Simulation summary

At the r2SCAN + Landauer transport level, the Σ67 (776)[1-10] symmetric tilt grain boundary in bcc Mo (remark: this method missed its lab check; may not be converged) shows a resistance-area product of 0.779 fΩ m², a mean probability of electron backscattering at the interface of 48.5 % and a Landauer conductance divided by cross-sectional area of 0.6231 ×10¹⁵ S/m².

At the DFT (PBEsol) level, the perovskite compound BaTiO$_{3}$ ((110) film at 0% biaxial strain, space group R3m, pseudocubic axes a ≤ b, single domain at 0 K and fixed strain) (remark: the same calculation in r2SCAN+rVV10 missed its lab check; the cell is polar, so this may be a frozen ferroelectric's response) shows an average static dielectric constant of 55.1, a static relative permittivity along the film normal of 43.9, an ε$_{s}$ along a of 54.5, a static ε$_{r}$ along b of 54.5 and a static dielectric tensor component ε$_{cc}$ of 56.2.

At the HSE06 on r2SCAN geometries level, N on C's site at the threading edge (a-type) dislocation in SiC (space group P63mc) (4H polytype, Burgers vector 1/3⟨11-20⟩, line along [0001], glide plane (1-100), lowest core structure found, one defect per 10.1 Å of line) (remark: the same calculation in r2SCAN missed its lab check in Si; may not be converged with the cell's size; a better reconstructed core would probably bind less) shows a defect–dislocation interaction energy, attraction counted as positive, Fermi energy 0.97 eV above the valence band edge of 1.61 eV and a defect–dislocation interaction energy, attraction counted as positive, Fermi energy 1.89 eV above the valence band edge of 2.69 eV.

At the HSE06 on r2SCAN geometries level, an O atom (bonded to 3 Ga; 2.74 Å from the defect) at an O vacancy (charge 0; the missing O was bonded to 2 In and 2 Ga; nearest metals Ga at 1.5 Å, In at 1.9 Å, In at 2.3 Å, Ga at 2.5 Å and Ga at 3.4 Å) in a-InGaO (In:Ga = 1:2) (remark: such values missed their lab check; a learned potential made the glass) shows an electric quadrupole coupling constant C_Q of the O-17 nucleus of 4.93 MHz.

According to LAK on r2SCAN geometries, an O atom (bonded to 1 In, 1 Ga and 1 Zn; 3.62 Å from the defect) at an O vacancy holding two H (charge 0; as two H on metals; the missing O was bonded to 2 In, 1 Ga and 1 Zn; nearest metals Ga at 1.7 Å, Zn at 2.1 Å, In at 2.5 Å, In at 2.8 Å and Ga at 2.9 Å) in amorphous InGaZnO4 of low density (5.53 g/cm³) (remark: such values missed their lab check; a learned potential made the glass) has an electric quadrupole coupling constant C_Q of the O-17 nucleus of 5.64 MHz.

According to r2SCAN+rVV10, hydroxylated m-HfO$_{2}$($\bar{1}$11) (2.3 nm⁻² terminal OH, 2.3 nm⁻² bridging OH) with 4.6 nm⁻² adsorbed HCl (1.31 nm² cell) has a no. of broken back bonds (whole cell) of 0.0.

At the HISS level, Ga on Hf's site near the interface of amorphous HfO2 on amorphous InGaZn4O7 (0.7 Å into the amorphous HfO2 from interface 1, at a site bonded to 5 O) (remark: one site in one model; the same calculation in HSE06 missed its lab check) shows a (+1/-1) charge transition level above the VBM of amorphous InGaZn$_{4}$O$_{7}$ of 1.78 eV.

According to RPBE, a single Fe adatom on Ru(0001) (unreacted with the surface) (remark: the same calculation in r2SCAN+rVV10 missed its lab check) has an adsorption energy relative to the isolated gas-phase atom (positive = exothermic) of 3.74 eV.